r2SCAN gives Y6Fe2Au (Immm) a calculated band gap with spin-orbit coupling of 0.00 eV. r2SCAN predicts that Rh2IrAl (I4/mmm) has a calculated band gap with spin-orbit coupling of 0.00 eV. HSE06 predicts that Y3CmV4O16 (C222) has a calculated band gap with spin-orbit coupling of 3.48 eV. r2SCAN predicts that Ni4Rh2Pt3 (C2/m) has a calculated band gap with spin-orbit coupling of 0.00 eV. HSE06 predicts that GdTa3O9 (P-1) has a calculated band gap with spin-orbit coupling of 4.28 eV. r2SCAN predicts that La12Ni5Sn (Immm) has a calculated band gap with spin-orbit coupling of 0.00 eV. r2SCAN predicts that Co5Ir (Amm2) has a calculated band gap with spin-orbit coupling of 0.00 eV. r2SCAN predicts that NdNiSn (Pnma) (remark: 4f levels left out) has a calculated band gap with spin-orbit coupling of 0.00 eV. r²SCAN+rVV10 gives SrSbAs (P21/m) a calculated band gap with spin-orbit coupling of 0.00 eV. r2SCAN predicts that HfIrZn11 (C2/m) has a calculated band gap with spin-orbit coupling of 0.00 eV. r2SCAN predicts that Hf4NbGa3 (I4/mcm) has a calculated band gap with spin-orbit coupling of 0.00 eV. r2SCAN predicts that CoCr2Te4 (C2/m) has a calculated band gap with spin-orbit coupling of 0.00 eV. r2SCAN gives La4Pt6O19 (I23) a calculated band gap with spin-orbit coupling of 0.00 eV. HSE06 gives Ta2PdS5 (C2/m) a calculated band gap with spin-orbit coupling of 0.00 eV. r²SCAN+rVV10 predicts that MnSn2Te4 (C2/m) has a calculated band gap with spin-orbit coupling of 0.00 eV. r2SCAN predicts that Pd6In2Sb (P-62m) has a calculated band gap with spin-orbit coupling of 0.00 eV. HSE06 gives TaSe2S (Cmcm) a calculated band gap with spin-orbit coupling of 0.00 eV. r²SCAN+rVV10 gives BiCu2Br6 (C2/m) a calculated band gap with spin-orbit coupling of 0.00 eV. HSE06 predicts that Ta4CTe5 (C2/m) has a calculated band gap with spin-orbit coupling of 0.00 eV. HSE06 predicts that In4SnTe3 (I4/mcm) has a calculated band gap with spin-orbit coupling of 0.00 eV. r²SCAN+rVV10 gives KTl2Np3S8 (R3m) a calculated band gap with spin-orbit coupling of 0.00 eV. In the lab, Pd1.5Te2 (alloy) shows a band gap of 0 eV (a metal, no gap). HSE06 predicts that Pd3Te4 (R-3m) has a calculated band gap with spin-orbit coupling of 0.00 eV. r2SCAN predicts that VNi3Pt3 (P63/m) has a calculated band gap with spin-orbit coupling of 0.00 eV. r2SCAN predicts that SrPtAuSb2 (P21/m) has a calculated band gap with spin-orbit coupling of 0.00 eV.